compound  space group  case  theory  remark  midgap formation energy [eV]
Ruddlesden–Popper Zr2Ba3O7  -  O self-interstitial, Δμ at the growth limit of lowest defect ΔHf  r2SCAN with HSE06 band edges  -  1.29
AlZnON  #26  O-on-N antisite, at the chemical potentials of the host's decomposition phases  r2SCAN with HSE06 band edges  -  0.12
CdBeGe2P4  #82  Mn-for-Ge substitution, Wyckoff position 2d (0, 0.5, 0.75), growth conditions most favorable for the defect  r2SCAN with HSE06 band edges  -  0.97
MoMg3N4  #31  Nb-for-Mo substitution, at the chemical potentials of the host's decomposition phases  r2SCAN with HSE06 band edges  -  0.92
Cd3MgTe4  #121  Cd self-interstitial, Δμ at the growth limit of lowest defect ΔHf  r2SCAN+rVV10 with HSE06 band edges  further charges may be stable  1.00
Sr7Hf(BO3)6  R-3  Ni on Hf's site, in the growth that favours it most  r2SCAN with HSE06 band edges  further charges may be stable  -0.80
La3ONS2  #12  S-on-O antisite, Δμ at the growth limit of lowest defect ΔHf  r2SCAN with HSE06 band edges  -  1.18
3R-ScCuO2  -  Mg-for-Sc substitution, Δμ at the growth limit of lowest defect ΔHf  r2SCAN with HSE06 band edges  further charges may be stable  -0.63
TiGeO4  Cmmm  Al on Ge's site, in the growth that favours it most  r2SCAN with HSE06 band edges  -  0.59
AlInN2  #33  Mn-for-In substitution, at the chemical potentials of the host's decomposition phases  r2SCAN with HSE06 band edges  -  1.30
HfKS2F  #11  Nb-for-Hf substitution, Δμ at the growth limit of lowest defect ΔHf  r2SCAN with HSE06 band edges  -  0.59
Sn7Ti3O20  #65  Ti self-interstitial, Δμ at the growth limit of lowest defect ΔHf  r2SCAN with HSE06 band edges  further charges may be stable  -0.12
Nb3Sc11O24  #1  Cl-for-O substitution, Wyckoff site 1a, (x, y, z) = (0.4, 0.37, 0.58), atomic chemical potentials minimizing the defect formation energy  r2SCAN with HSE06 band edges  further charges may be stable  0.57
α-WLa2O6  -  La-on-W antisite, Wyckoff site 2a, (x, y, z) = (0, 0.25, 0.52), atomic chemical potentials minimizing the defect formation energy  r2SCAN with HSE06 band edges  further charges may be stable  2.84
BaSiF6  #166  Al-for-Si substitution, Δμ at the growth limit of lowest defect ΔHf  r2SCAN with HSE06 band edges  further charges may be stable  -1.84
ReLi5O6  #12  Zn-for-Li substitution, at (0, 0.32, 0), Wyckoff 4g, synthesis conditions most conducive to this defect  r2SCAN with HSE06 band edges  further charges may be stable  -0.91